First-principles data

1. CaLaAgTe3 (P21/m, no. 11): PET-OMat-S (machine-learned potential) softest optical mode frequency at q = 0 (negative if unstable) 38.19 cm^-1, isotropic average of the lattice thermal conductivity tensor at 300 K 1.050 W m-1 K-1, lattice thermal conductivity (κxx + κyy + κzz)/3 at 300 K with one isotope per element 1.056 W m-1 K-1
2. MgZnSeTe (Cc, no. 9): r2SCAN meta-GGA harmonic average of the effective mass of holes over crystal directions 0.437 m_0, GH 20.14 GPa, E_Hill 53.17 GPa, Poisson's ratio (Voigt–Reuss–Hill average) 0.320, longitudinal sound velocity vl (polycrystalline) 4.135 km/s